Task: estimate the PBE result for a 2D slab of ordered MoSe₀.₅S₁.₅ (isotropic in-plane strain of +0.8%).
Answer: ionization energy 5.71 eV

Q: What does revPBE+D3(BJ) give for ordered Ge₀.₅Si₀.₅O₂ (space group Cmmm) (under uniaxial strain of +2% in the [100] direction)?
A: The volume is 8.8 Å³/atom.

Task: estimate the PET-MAD-S 1.6 (machine-learned potential) result for CdPbPF (space group P6̄m2).
Answer: energy of formation -0.76 eV/atom

Q: What does LDA give for MgCoO2 (space group P3m1)?
A: The net moment is 0.75 μB/atom.

Task: estimate the r2SCAN result for Pb3Sn2TiO9 (space group Pm).
Answer: hole mass (harmonic mean over directions) 0.837 m_e

Q: What does PBE give for the indium gallium telluride InGaTe₃ (space group P6₃/mmc)?
A: The density is 5.669 g/cm³, the mean distance to the nearest neighbour is 2.859 Å, the lattice constant a is 4.618 Å, the lattice constant c is 18.00 Å and the mean distance from the Te site to its first shell of neighbours is 2.947 Å.

Task: estimate the r2SCAN result for the lead titanium zirconium oxide PbTi₂ZrO₆ (space group P4/mmm) (remark: doubtful: it includes the strain energy of another functional's geometry).
Answer: energy of formation -2.61 eV/atom

Q: What does PBEsol give for AsB₃O₆ (space group C2) (under uniaxial strain of +3% in the [001] direction)?
A: The volume is 11.2 Å³/atom.